{"formula": "hexagonal Ba2Ag2AsSb", "sg": "P-6m2, No. 187", "xc": "r2SCAN meta-GGA", "average volume per atom [Å^3/atom]": 29.9}
{"formula": "monoclinic CdAt3", "sg": "C2, No. 5", "case": "neutral vacant At site (Va_At) (site 2 of 4), 32-atom cell, Cd-rich growth conditions", "xc": "DFT (PBEsol)", "formation enthalpy [eV]": 0.60}